Formula, Space group, Case, Theory, Remark, Result
MgO, Fm-3m, "interstitial B, in the lowest form on its migration path", DFT (PBEsol), not checked against measurements, "relaxation volume (charge -1, Fermi level at the valence band top) 24.9 Å³; relaxation volume (charge -1, Fermi level at the conduction band bottom) 15.1 Å³"
corundum (aluminum(III) oxide), -, "defect pair of an Al vacancy and Be replacing Al (V(Al)–Be(Al)), in the lowest-energy configuration along its migration path", r2SCAN meta-GGA, the pair may not be bound; a rival form or path lies close; an unsure charge correction; not checked against measurements, "relaxation volume (charge -4, Fermi level at the valence band top) 6.8 Å³; relaxation volume (charge -4, Fermi level at the conduction band bottom) -25.0 Å³"
monoclinic hafnium(IV) oxide, -, "C replacing O (C(O)), global-minimum configuration found for each charge state", r2SCAN meta-GGA, not checked against measurements, "relaxation volume (charge -2, Fermi level at the valence band top) 9.7 Å³; relaxation volume (charge -2, Fermi level at the conduction band bottom) 8.0 Å³; slope of the formation energy with tensile biaxial strain in the (001) plane (charge -2, Fermi level at the valence band top) -146 meV/%; slope of the formation energy with tensile strain under uniaxial stress along [100] (charge -2, Fermi level at the valence band top) -139 meV/%"
quartz (silicon(IV) oxide), P3_221, "defect pair of B replacing Si and B replacing Si (B(Si)–B(Si)), global-minimum configuration found for each charge state", DD-r2SCAN, the pair may not be bound; not checked against measurements, "relaxation volume (charge -2, Fermi level at the valence band top) -29.8 Å³; relaxation volume (charge -2, Fermi level at the conduction band bottom) -71.1 Å³; slope of the formation energy with tensile biaxial strain in the (001) plane (charge -2, Fermi level at the valence band top) 101 meV/%; slope of the formation energy with tensile strain under uniaxial stress along [100] (charge -2, Fermi level at the valence band top, minimum over orientations) 30 meV/%; slope of the formation energy with tensile strain under uniaxial stress along [100] (charge -2, Fermi level at the valence band top, maximum over orientations) 67 meV/%"
cubic Y2O3, Ia-3, "Al on Y's site, in its lowest form at each charge", HSE06 hybrid DFT, not checked against measurements, "relaxation volume (charge 0) -13.0 Å³; slope of the formation energy with tensile biaxial strain in the (001) plane (charge 0, minimum over orientations) 94 meV/%; slope of the formation energy with tensile biaxial strain in the (001) plane (charge 0, maximum over orientations) 138 meV/%; slope of the formation energy with tensile strain under uniaxial stress along [110] (charge 0, minimum over orientations) 10 meV/%; slope of the formation energy with tensile strain under uniaxial stress along [110] (charge 0, maximum over orientations) 66 meV/%"
hafnium zirconate (HfZrO4), Pc, "Be at an interstitial site (Be(i)), ordered phase of the alloy, lowest-energy point on the hopping path", DFT (PBEsol), a rival form or path lies close; not checked against measurements, "relaxation volume (charge +2, Fermi level at the valence band top) 3.6 Å³; relaxation volume (charge +2, Fermi level at the conduction band bottom) 8.1 Å³"
rutile tin(IV) oxide, P4_2/mnm, "defect pair of H at an interstitial site and In replacing Sn (H(i)–In(Sn)), global-minimum configuration found for each charge state", HSEsol, not checked against measurements, "relaxation volume (charge 0) 5.7 Å³; slope of the formation energy with tensile biaxial strain in the (001) plane (charge 0) -100 meV/%; slope of the formation energy with tensile strain under uniaxial stress along [100] (charge 0, minimum over orientations) -47 meV/%; slope of the formation energy with tensile strain under uniaxial stress along [100] (charge 0, maximum over orientations) 8 meV/%"
diamond cubic Si, Fd-3m, "interstitial Si, in its lowest form at each charge", HSE06 hybrid DFT, -, "relaxation volume (charge -1, Fermi level at the valence band top) 10.9 Å³; relaxation volume (charge -1, Fermi level at the conduction band bottom) 13.7 Å³; slope of the formation energy with tensile biaxial strain in the (001) plane (charge -1, Fermi level at the valence band top, minimum over orientations) -97 meV/%; slope of the formation energy with tensile biaxial strain in the (001) plane (charge -1, Fermi level at the valence band top, maximum over orientations) -57 meV/%; slope of the formation energy with tensile strain under uniaxial stress along [110] (charge -1, Fermi level at the valence band top, minimum over orientations) -85 meV/%; slope of the formation energy with tensile strain under uniaxial stress along [110] (charge -1, Fermi level at the valence band top, maximum over orientations) 32 meV/%"